Simulation summary

* B3P2Sb in P3m1: MGGAC theoretical bandgap energy 0.4 eV
* SnTe2 in I4/mmm: HSE06 hybrid DFT theoretical bandgap energy 0.0 eV
* NiCu2Sn in Amm2, on the lattice of AgCu2Sn: SOGGA theoretical bandgap energy 0.0 eV
* AlIn3As2Sb2 in P3m1, at 4 GPa: HISS+SOC theoretical bandgap energy 0.4 eV